## the second transition state in the aqueous cleavage of the Hf-O bond of Hf(OSiH3)2(OH)-OSiH3 (a cluster model of a silicate of Hf) by F⁻, 3 further explicit waters, etchant at 1 mol/L, a path on which the metal first binds the new group; at this point: 2 H transfers
ωB97M-V/SMD//B3LYP-D4 results
Wiberg bond order (WBO) of the hafnium–oxygen bond to the leaving group: 0.38
IAO-derived charge of the hafnium center: 1.70 e
partial charge on the leaving oxygen from intrinsic atomic orbital analysis: -0.92 e